Simulation summary

CoSrNa2O4 (space group I-4) | r2SCAN+U | volume: 13.3 Å³ per atom
MnTlGeSe3 (space group P21/m) | r2SCAN+rVV10 | field gradient Vzz (Ge): -5.07 ×10²¹ V/m² | field gradient's asymmetry (Ge): 0.18 | quadrupole coupling size (Ge): 24.0 MHz | highest NQR line (Ge): 4.00 MHz
alumina (space group Cmc21) | r2SCAN | energy above hull: 98 meV/atom | cohesive energy: 6.35 eV/atom | density: 2.58 g/cm³; vs lab value: Al2O3 (phase not stated): density 3.97 g/cm³ (298 K, fiber); Al2O3 (rhombohedral, R-3c): cohesive energy 6.38 eV per atom (atomization enthalpy at 298 K, thermochemical cycle)
CsCd2 (space group Imma) | r2SCAN | interband ε2 (0.5 eV): 35 | interband ε2 (0.75 eV): 19 | interband ε2 (1 eV): 16 | interband ε2 (1.25 eV): 12 | interband ε2 (1.5 eV): 10 | interband ε2 (2 eV): 13